Simulation summary

With r2SCAN+rVV10 with HSE06 band edges, we obtain for cubic GeTe(100) contacted by AlTi$_4$N$_3$(0001) (remark: this method failed a lab check: a barrier's change between two metals on one substrate) a barrier height Φ$_{Bn}$ of 0.716 eV and a barrier height Φ$_{Bp}$ of -0.435 eV.

With r2SCAN+rVV10, we obtain for Ga$_2$Se$_3$(010) with a CoPt(100) overlayer a shortest interatomic distance across the interface of 2.41 Å and an interface dipole barrier of -0.193 eV.

Calculations on TiSi on Si(110) with r2SCAN with HSE06 band edges yield a barrier height Φ$_{Bn}$ of 0.407 eV and a barrier height Φ$_{Bp}$ of 0.712 eV.

Calculations on the In$_{0.375}$Al$_{0.1875}$Ga$_{0.4375}$As/In$_{0.5}$Al$_{0.4375}$Ga$_{0.0625}$As interface, (001) orientation, at the in-plane lattice constant of In$_{0.375}$Al$_{0.625}$As with HSE06 + SOC yield a CBM of In$_{0.5}$Al$_{0.4375}$Ga$_{0.0625}$As relative to In$_{0.375}$Al$_{0.1875}$Ga$_{0.4375}$As of 0.159 eV, a VBM of In$_{0.375}$Al$_{0.1875}$Ga$_{0.4375}$As relative to In$_{0.5}$Al$_{0.4375}$Ga$_{0.0625}$As of 0.132 eV, a calculated bandgap of In$_{0.375}$Al$_{0.1875}$Ga$_{0.4375}$As of 1.05 eV and a calculated bandgap of In$_{0.5}$Al$_{0.4375}$Ga$_{0.0625}$As of 1.34 eV.

With a dielectric-dependent hybrid + SOC, we obtain for the KTaO$_3$/Ba$_{0.5}$Pb$_{0.5}$Sn$_{0.25}$Ti$_{0.75}$O$_3$ interface, (001) orientation, at the in-plane lattice constant of Ba$_{0.5}$Pb$_{0.5}$Zr$_{0.5}$Ti$_{0.5}$O$_3$ (remark: this method failed a lab check: barrier for electrons) a CBM of Ba$_{0.5}$Pb$_{0.5}$Sn$_{0.25}$Ti$_{0.75}$O$_3$ relative to KTaO$_3$ of -0.375 eV.

Calculations on SrTa$_2$O$_6$(101) contacted by RuAl(111) with r2SCAN+rVV10 with HSE06 band edges (remark: this method failed a lab check: a barrier's change between two metals on one substrate) yield a barrier height Φ$_{Bn}$ of 1.17 eV and a barrier height Φ$_{Bp}$ of 3.63 eV.

Calculations on AuI(001) with a WN(10$\bar{1}$0) overlayer with r2SCAN+rVV10 (remark: this method failed a lab check: work of separation) yield a work per unit area to separate the interface into two free surfaces of 0.321 J/m2.

With r2SCAN+rVV10, we obtain for Cu2SnTe3 (Imm2) a net magnetization of 0.00 μB per atom.

With r2SCAN+rVV10, we obtain for a film of K(110) on ZrO$_2$(101) (tetragonal zirconia type) (remark: this method failed a lab check: a work of adhesion's change between two substrates) a reversible work per unit area to separate the interface into two free surfaces of 0.380 J/m2, a W$_{ad}$ (capped at 2γ_metal) of 0.265 J/m2 and a wetting angle of 0 °.

Calculations on SrIn$_2$O$_4$(101) with a NiSi(001) overlayer, fit 4 with r2SCAN+rVV10 (remark: this method failed a lab check: work of separation) yield a work per unit area to separate the interface into two free surfaces of 2.30 J/m2.

Calculations on In2Se3-tet on Bi2Se3 with r2SCAN+rVV10 with HSE06 band edges (remark: unreliable, as it has next to no gap; this method failed a lab check: barrier for holes) yield a VBM of Bi$_2$Se$_3$ relative to In$_2$Se$_3$-tet of -0.827 eV.

Calculations on amorphous Al$_2$O$_3$ with a Nb$_3$Hf metal gate with r2SCAN with HSE06 band edges (remark: a learned potential made the glass; doubtful) yield a barrier height Φ$_{Bp}$ of 4.54 eV.

Calculations on Pd$_2$Si(10$\bar{1}$0) with a Pd$_2$Ge(10$\bar{1}$0) overlayer, fit 2 with r2SCAN+rVV10 yield a work per unit area to separate the interface into two free surfaces of 4.15 J/m2, a shortest interatomic distance across the interface of 2.40 Å and a CPD of -0.0576 eV.

Calculations on Ba2 O6 Pa1 Y1 (Fm$\bar{3}$m) with r2SCAN meta-GGA yield a V/N of 17.0 Å³ per atom.

With r2SCAN+rVV10, we obtain for R-3m Ti5Al2C3(0001) on P-6m2 WC(10-11) a work per unit area to separate the interface into two free surfaces of 4.77 J/m2, a shortest interatomic distance across the interface of 2.34 Å and a CPD of 0.583 eV.

With r2SCAN+rVV10, we obtain for LiZnN(110) with a Fe$_2$B(101) overlayer a shortest interatomic distance across the interface of 1.87 Å and an interface dipole barrier of 1.19 eV.

Calculations on P63/mmc Nd(0001) on P-6m2 WC(11-20) with r2SCAN+rVV10 yield a work per unit area to separate the interface into two free surfaces of 3.51 J/m2, a shortest interatomic distance across the interface of 2.38 Å and a CPD of -1.47 eV.

Calculations on MoP(0001) with a Pt(111) overlayer with r2SCAN+rVV10 yield a work per unit area to separate the interface into two free surfaces of 5.34 J/m2, a shortest interatomic distance across the interface of 2.53 Å and a CPD of 1.61 eV.

With r2SCAN+rVV10, we obtain for Sc$_2$O$_3$(100) with a MoP(10$\bar{1}$0) overlayer (remark: this method failed a lab check: work of separation) a work per unit area to separate the interface into two free surfaces of 1.28 J/m2.

With r2SCAN+rVV10, we obtain for a film of Os(0001) on orthorhombic perovskite-type SrHfO$_3$(001) an interfacial distance of 1.69 Å.

Calculations on SrBi$_2$O$_4$(100) with a BeS(110) overlayer with r2SCAN+rVV10 yield a work per unit area to separate the interface into two free surfaces of 0.427 J/m2, a shortest interatomic distance across the interface of 1.56 Å and an interface dipole barrier of 2.18 eV.

Calculations on SnNb$_2$O$_6$(100) with a CuAu$_3$(111) overlayer with r2SCAN+rVV10 (remark: this method failed a lab check: work of separation) yield a work per unit area to separate the interface into two free surfaces of 0.700 J/m2.

Calculations on SrNb$_2$O$_6$(010) on YNiSb(110) with r2SCAN+rVV10 with HSE06 band edges yield a VBM of SrNb$_2$O$_6$ relative to YNiSb of -4.02 eV and a CBM of SrNb$_2$O$_6$ relative to YNiSb of 0.0889 eV.

With r2SCAN+rVV10, we obtain for cubic La$_2$O$_3$(110) with an YScO$_3$(001) overlayer a work per unit area to separate the interface into two free surfaces of 1.41 J/m2, a shortest interatomic distance across the interface of 2.08 Å and an interface dipole barrier of 1.45 eV.